Calculated properties

1. (11-22) Mg2Ga surface in P-62c: the study of adsorption in HSE06+D4 (starting from r2SCAN's structures) ΔE_Cl* (HSE06+D4) -2.49 eV